First-principles data

| Formula | Symmetry | Case | Functional | Result |
|---|---|---|---|---|
| yttrium aluminum gallium nitride (Y$_{2}$AlGaN$_{4}$) | P3m1 | (2,2) superlattice | DFT (PBEsol) | volume 14 Å³/atom |
| magnesium iodide (MgI$_{2}$) | - | sheet, bilayer, parallel stacking, I over Mg | r²SCAN+D3(BJ) | ionization energy 6.7 eV |
| H$_{2}$CaCdO$_{2}$Cl$_{2}$ | P3m1 | (1,1) superlattice | SevenNet-0 (machine-learned potential) | volume 16 Å³/atom |
| TiSe2 | - | sheet, two layers, turned 180°, Se over Se | DFT-LDA | work function 5.6 eV |
| SbNbCS | Imm2 | - | DFT (PBEsol) | volume 17 Å³/atom |
| titanium tantalum chromium carbide (Ti$_{2}$TaCrC$_{2}$) | P6$_{3}$/mmc | - | DFT (PBE) | density of states within about 0.4 eV of the Fermi level 0.489 states/eV per atom; spin polarisation near the Fermi level 10.20 %; largest spin moment on one atom 2.547 μB |
| MoTiSe$_{2}$S$_{2}$ | P$\bar{6}$m2 | (2,2) superlattice | rev-vdW-DF2 | volume 20 Å³/atom |
| Pb$_{4}$C$_{2}$SnGe | P3m1 | (2,2) superlattice | DFT-LDA | density of states within about 0.4 eV of the Fermi level 0.440 states/eV per atom |
| tantalum sulfide (TaS$_{2}$) | - | sheet, 180°-twisted bilayer, S-on-S stacking | DFT-LDA | work function 5.3 eV |
| aluminum vanadium oxide (AlVO$_{4}$) | P6$_{3}$mc | - | optB88-vdW | energy of formation -2.8 eV/atom |
| ordered In$_{0.5}$Ga$_{0.5}$Se | - | sheet, 2L, θ = 180°, Se atop In | DFT-LDA | binding energy of the two layers 0.154 J/m² |
| cadmium bromide (CdBr$_{2}$) | - | sheet, 180°-twisted bilayer, Br-on-Br stacking | LDA+SOC | theoretical band gap 2.7 eV |
| Mg$_{2}$LiAu intermetallic | R$\bar{3}$m | (4,4) superlattice | DFT (PBEsol) | energy of formation -0.4 eV/atom |
| CdHgZn2Te4 | P3m1 | 1 + 1 superlattice | DFT-LDA | hole mass (harmonic mean over directions) 0.117 m_e; shear modulus (Hill average) 18.94 GPa; Young's modulus (Hill average) 50.34 GPa; elastic constant C11 73.81 GPa; elastic constant C12 37.78 GPa; elastic constant C13 31.48 GPa |
| ordered Sn$_{0.125}$Ge$_{0.125}$Si$_{0.75}$ | P3m1 | (1,1) superlattice | MACE-MPA-0 (machine-learned potential) | volume 23 Å³/atom |
| lead bromide (PbBr$_{2}$) | - | sheet, bilayer, parallel stacking, Br above subsurface Br | DFT-LDA | ionization energy 7.1 eV |